DFT results

We ran r2SCAN+D3(BJ) on a 2D sheet of S2 Te1 (C2) (layer count 1) and found that its ionization potential is 5.89 eV.
We ran DFT-r2SCAN on the (100) face of ordered PbSe0.5Te0.5 (Pmn2_1) (11.4 Å thick film) and found that its ionization potential is 4.75 eV.
We ran HSEsol on a (110) film of LaCN2F (about 13 Å thick (on the ordered crystal's own axes)) and found that its ionization potential is 6.06 eV.
We ran DFT-r2SCAN on the (100) face of stannite Ag2CdGeSe4 (11.7 Å thick film) and found that its ionization potential is 6.10 eV.
When the (11-20) face of C1 Ge3 Si2 (P3m1) (3.7 Å thick film) is calculated with GAM, the ionization potential is 4.70 eV.
We ran DFT-PBEsol on the (100) face of Na1 Rb1 S1 (P4/nmm) (9.3 Å thick film) and found that its ionization potential is 3.49 eV.
When the (010) face of Ag2 Hg1 S3 Sn1 Te1 (Cm) (16.3 Å thick film) is calculated with DFT-r2SCAN, the ionization potential is 6.08 eV.
We ran DFT-HSE06 on the (100) face of Al4 As2 P1 Sb1 (I-42m) (5.7 Å thick film) and found that its ionization potential is 5.81 eV.
We ran DFT (LDA) on Te substituting for Cl in a sheet of Cl2 Hf1 S2 (substitution level 1/12) and found that its ionization potential is 5.99 eV.
We ran rev-vdW-DF2 on a 2D sheet of ordered Hf0.25Zr0.75S2 (R-3m) (number of layers: 2) and found that its ionization potential is 6.56 eV.
When a neutral Se vacancy defect (next to 1 Pt and 2 Sn) in a sheet of Pt1 S2 Se2 Sn1 (36-site supercell) is calculated with DFT-HSE06 (remark: doubtful), the ionization potential is 6.05 eV.
When the (110) face of La2 Mg1 O4 (Cmce) (12.5 Å thick film) is calculated with LAK, the ionization potential is 4.94 eV.
When the (010) surface of Tl2PdClBr3 (Amm2) (20.2 Å film) is calculated with HISS, the ionization potential is 6.14 eV.
We ran DFT-r2SCAN on the (11-20) face of C1 S1 Y2 (P6_3/mmc) (7.3 Å thick film) and found that its ionization potential is 3.30 eV.
When the (001) surface of NiSiO3 (C2/c) (9.7 Å film) is calculated with r2SCAN+rVV10 (remark: doubtful: the cells may differ in a second way, such as a distortion that only some of them made, so their differences needn't come from the stated change), the ionization potential is 6.48 eV.
We ran HLE17 on the (010) face of Cl2 K1 (C2/m) (8.7 Å thick film) and found that its ionization potential is 7.40 eV.
When the (010) face of Cl1 N2 Sr2 (C2/c) (8.1 Å thick film) is calculated with vdW-DF3-opt2, the ionization potential is 2.26 eV.
When the (001) face of Ca1 O2 Zn1 (Pnma) (5.3 Å thick film) is calculated with r2SCAN+D3(BJ)-ATM, the ionization potential is 5.88 eV.
We ran vdW-DF3-opt1 on the (100) surface of MgSeO4 (I-4) (5.4 Å film) and found that its ionization potential is 8.41 eV.
When the (010) surface of LiAuS2 (C2/m) (12.4 Å film) is calculated with DFT-PBEsol, the ionization potential is 4.75 eV.
When the (11-20) surface of CdGa2HfO6 (P-3m1) (6.8 Å film) is calculated with DFT-r2SCAN, the ionization potential is 5.88 eV.
When the (110) surface of Ga2PAs (Pca21) (9.6 Å film) is calculated with DFT-HSE06, the ionization potential is 5.19 eV.
When a (010)-oriented slab of Ba1 F4 Mg1 (slab thickness of about 7 Å) is calculated with DFT-r2SCAN, the ionization potential is 8.72 eV.
We ran r2SCAN+D3(BJ) on the (010) face of Mg6 S5 Se1 (C2/m) (16.6 Å thick film) and found that its ionization potential is 5.22 eV.
We ran DFT-HSE06 on the (110) surface of CdHg2Se2Te (Cmc21) (13.2 Å film) and found that its ionization potential is 5.77 eV.
When the (010) surface of Ag2S3 (Fdd2) (12.3 Å film) is calculated with HISS, the ionization potential is 6.32 eV.
When the (110) face of Cl6 Cs1 V1 (F-43m) (7.1 Å thick film) is calculated with DFT (LDA), the ionization potential is 7.18 eV.
We ran DFT-HSE06 on the (100) face of H1 K1 Sn1 (Ama2) (11.7 Å thick film) and found that its ionization potential is 2.92 eV.
We ran DFT-r2SCAN on the (110) face of ordered HgS0.5Se0.5 (I-42d) (10.6 Å thick film) and found that its ionization potential is 5.61 eV.
When the (010) face of beta-SrHN (7.8 Å thick film) is calculated with TASK, the ionization potential is 2.63 eV.
We ran TASK on the (010) face of Ag2 Ge1 S4 Si1 (Pmn2_1) (12.8 Å thick film) and found that its ionization potential is 5.53 eV.
When the (001) face of Ba1 Br2 H4 O2 (C2/c) (15.2 Å thick film) is calculated with HSE12s, the ionization potential is 7.32 eV.